Simulation summary

According to GGA-PBEsol, the cubic GaNiPdTi(110) surface [#216] (6.4 Å thick film) has a calculated band gap of 0.0 eV. At the HSE level, hexagonal Bi$_{2}$PtSr$_{6}$ [#189] shows a calculated band gap of 0.0 eV. According to r²SCAN, monoclinic Ga$_{5}$InP$_{2}$As$_{4}$ [#6] has an average volume per atom of 23 Å³/atom. At the BLYP level, the tetragonal Ti$_{2}$TaO$_{6}$(001) surface [#136] (4.5 Å thick film) shows a maximum site-projected spin moment of 0.466 Bohr magnetons. According to HSE, an Al$_\text{Ni}^{×}$ center in hexagonal AlNi$_{3}$ [#194] (in the nickel-rich limit, using a cell of 24 atoms) (remark: doubtful: it includes the strain energy of another functional's geometry) has an E$_{f}$ of 0.8 eV. According to GAM, an isolated sheet of monoclinic GaInSe$_{3}$ [#11] (1-layer slab) (remark: doubtful) has an E$_{vac}$ − E$_{CBM}$ of 4.5 eV. According to PBEsol+DMFT, the (100) surface of Sr2NiO3Cl [P4/nmm] (5.7 Å film) has a largest screened d-shell local moment in the paramagnetic phase of 1.322 Bohr magnetons, a largest instantaneous d-shell magnetic moment of 1.583 Bohr magnetons and a quasiparticle mass enhancement factor m*/m$_{b}$ of 3.024. According to PET-OMat-S (machine-learned potential), tetragonal IrTi$_{2}$ [#139] has a Voigt–Reuss–Hill shear modulus of 88.33 GPa, an aggregate Young's modulus Y (VRH) of 226.4 GPa, an elastic stiffness coefficient c$_{11}$ of 255.7 GPa, an elastic stiffness coefficient c$_{12}$ of 145.7 GPa, an elastic stiffness coefficient c$_{13}$ of 125.8 GPa and an elastic stiffness coefficient c$_{33}$ of 251.2 GPa. At the r²SCAN level, an Al$_\text{Hg}$ center (site 2 of 2) in tetragonal SnHg$_{2}$SiAs$_{4}$ [#82] (1-in-8 replacement) shows an a of 5.993 angstrom, a lattice parameter c of 11.64 angstrom, an average bond length at the dopant site (4 nearest neighbors) of 2.544 angstrom and a ΔV/V (per-atom volumes) of -0.507 %. At the HSE level, the monoclinic Sn$_{3}$AuSb(001) surface [#14] (12.0 Å thick film) shows an electron work function of 4.1 eV. At the SCAN+rVV10 level, Re substituting for Ti in TiS [P-6m2] (1 in 18) (remark: doubtful: it includes the strain energy of another functional's geometry) shows a substitution energy of 4.3 eV. At the PET-OMat-S (machine-learned potential) level, the (0001) surface of Hf2CuZn6 [P-3m1] (11.1 Å film) shows a surface energy of 1.0 J/m². At the MGGAC level, AuAsTe4 [C2/m] shows a near-Fermi-level density of states (DOS, window half-width ≈ 0.2 eV) of 0.479 states/eV per atom. According to r²SCAN, a (001)-cut slab of ZnAg$_{8}$Au$_{2}$ (thickness: approx. 12 Å, indexing: ordered cell) has a near-Fermi-level density of states (DOS, window half-width ≈ 0.2 eV) of 0.260 states/eV per atom. According to r²SCAN, Se substituting for O (site 4 of 4) in MgTi2O4 [R3m] (1 in 16) has a near-Fermi-level density of states (DOS, window half-width ≈ 0.4 eV) of 0.441 states/eV per atom. According to LDA, the hexagonal FeSc$_{6}$Se$_{2}$(10-10) surface [#189] (6.3 Å thick film) has a near-Fermi-level density of states (DOS, window half-width ≈ 0.2 eV) of 1.240 states/eV per atom.